Calculated properties

Calculations on a neutral palladium-site vacancy (V_Pd) in PdGeTe in P2_13 (24-atom cell, from the pure elements) with DFT-PBEsol yield a formation energy of 2.20 eV.
With DFT-HSE06, we obtain for a neutral gallium-site vacancy (V_Ga) (site 4 of 6) in Ga6NPAs4 in Cm (36-atom cell, from the pure elements) (remark: doubtful: it includes the strain energy of another functional's geometry) a formation energy of 4.12 eV.
Calculations on a neutral sulfur self-interstitial (S_i) in HgSnS (mercury tin sulfide) in P-1 (36-atom cell, from the pure elements) with DFT-PBEsol (remark: doubtful) yield a formation energy of -0.11 eV.
Calculations on a neutral interstitial oxygen atom (O_i) in Sr2Ir2CuSi3 (strontium iridium copper silicide) in Amm2 (32-atom cell, from the pure elements) with rMS-RPBEl (remark: doubtful: it includes the strain energy of another functional's geometry) yield a formation energy of -2.91 eV.
Calculations on a neutral scandium-site vacancy (V_Sc) in ScIrCoB2 (scandium iridium cobalt boride) in I-4m2 (25-atom cell, from the pure elements) with r2SCAN+rVV10 yield a formation energy of 4.61 eV.
With r2SCAN+rVV10, we obtain for a neutral Se vacancy in MnNiSe2 in P-3m1 (36-atom cell, from the pure elements) (remark: doubtful: it includes the strain energy of another functional's geometry) a formation energy of 1.94 eV.
With DFT-r2SCAN, we obtain for a neutral antimony-site vacancy (v_Sb) (next to 8 Ti and 2 V) in Ti10VSb5 (titanium vanadium antimonide) in C2 (32-atom cell, from the pure elements) a formation energy of 4.23 eV.
With DFT-PBEsol, we obtain for a neutral oxygen-site vacancy (V_O) (site 2 of 3) in La3InO3 (lanthanum indium oxide) in C2/m (28-atom cell, from the pure elements) (remark: doubtful: it relaxed to a cell whose proportions differ from the given one's by over 8%) a formation energy of 5.91 eV.
With DFT-PBEsol, we obtain for neutral antisite lead on the sulfur sublattice (Pb_S) (next to 6 Pb) in BaPb2S3 (barium lead sulfide) in P-3m1 (24-atom cell, from the pure elements) a formation energy of 3.44 eV.
Calculations on a neutral tellurium-site vacancy (V_Te) in a sheet of GeTiTe3 (30-atom cell, from the pure elements) with DFT-HSE06 (remark: doubtful: it includes the strain energy of another functional's geometry) yield a formation energy of -1.34 eV.
With r2SCAN+rVV10, we obtain for a neutral H interstitial in HgMnF6 in R-3 (32-atom cell, from the pure elements) a formation energy of -0.57 eV.
Calculations on neutral antisite cadmium on the tellurium sublattice (Cd_Te) in Cd2HgSTe2 in I-4m2 (30-atom cell, from the pure elements) with DFT-HSE06 (remark: doubtful: it includes the strain energy of another functional's geometry) yield a formation energy of 2.57 eV.